Simulation summary

Task: estimate the HSE06 result for the point defect Hf_Al in luzonite Ga0.75Al0.25As (P-43m) (ordered alloy, chemical potentials referenced to the elemental phases) (remark: a hybrid suits this metal reservoir poorly; not checked against measurements).
Answer: ΔH_f (E_F = E_VBM + E_g/2) 1.06 eV, most stable charge state with the Fermi level at midgap 1 e, formation energy in the +1 charge state with the Fermi level at the valence band maximum 0.22 eV and formation energy in the 0 charge state with the Fermi level at the valence band maximum 1.62 eV